| formula | case | functional | remark | result |
|---|---|---|---|---|
| clean alpha-Al<sub>2</sub>O<sub>3</sub> (0001) | ordered monolayer of the phosphonic acid C4H11O3P (R-PO(OH)2 → RPO3H* + H*, R = butyl, H* on a surface anion), 3.41 molecules/nm², 2 per cell | rev-vdW-DF2 | this kind of calculation missed its lab check; such changes were mostly too negative; protons moved, so the layer isn't quite the equation's product; includes a rearrangement of the surface | change in work function on coating (the step in the vacuum level, with no band bending) -0.54 eV |
| Sc/P co-substituted Pca2₁ Hf<sub>0.5</sub>Zr<sub>0.5</sub>O<sub>2</sub> (Sc on 3.12% of cation sites, P on 3.12% of cation sites) | fully relaxed, one Hf<sub>15</sub>Zr<sub>15</sub>ScPO<sub>64</sub> special quasirandom structure (SQS), single-domain, x_1 along the long axis and x_3 along P, with P referenced to fluorite | DFT-HSE06 | not checked against measurements | piezoelectric constant d33 -1.2 pm/V; piezoelectric constant d31 -5.5 pm/V; piezoelectric constant d32 -2.2 pm/V; piezoelectric constant d15 -4.2 pm/V; piezoelectric constant d24 6.3 pm/V; piezoelectric constant d33,f of a clamped film (along c) -3.42 pm/V |
| one potassium atom on an unsupported 1T-HfSe<sub>2</sub> monolayer with two selenium vacancies, one on each side, at the closest possible distance | - | rev-vdW-DF2 on r²SCAN+rVV10 geometries | the same calculation in r2SCAN+rVV10 missed its lab check; the empty opening is metastable | binding energy (at its deepest site, against the free atom, positive if bound) 2.22 eV; energy relative to the free atom (at the transition state for passing through) -0.12 eV; energy relative to an adatom on the pristine sheet (at its deepest site) 0.28 eV; energy relative to an adatom on the pristine sheet (at the transition state for passing through) 2.37 eV |
| pair of neutral C and Mn atoms in vacuum | zero of energy at infinitely separated atoms, lowest electronic state obtained | scalar-relativistic MP2 | not checked against measurements | interaction energy (0.35 Å apart) 882.5 eV; interaction energy (0.4 Å apart) 633.1 eV; interaction energy (0.45 Å apart) 464.0 eV; interaction energy (0.5 Å apart) 340.9 eV; interaction energy (0.6 Å apart) 182.2 eV; interaction energy (0.7 Å apart) 97.98 eV |